r2SCAN+rVV10 predicts that Na2SeO3 in P2_1/c has a formation energy per atom of -1.61 eV per atom. Measurements on it find a formation enthalpy of -959 kJ/mol (298 K).

r2SCAN predicts that Sc4AsTe3 in Cmmm has a formation energy per atom of -1.39 eV per atom.